Compound	Symmetry	Method	Result
Na2PaMoO6	C2/m	r2SCAN meta-GGA	Pa 6d orbital occupancy per atom 1.7; barycentre of the filled part of the Pa 6d band referenced to the valence band edge E_v -5.04 eV; Pa 5f orbital occupancy per atom 1.5; barycentre of the filled part of the Pa 5f band referenced to the valence band edge E_v -3.74 eV; Mo 4d orbital occupancy per atom 3.5; barycentre of the filled part of the Mo 4d band referenced to the valence band edge E_v -5.11 eV
ScInSe3	Cmc21	HSE06 hybrid DFT	calculated band-gap energy 1.4 eV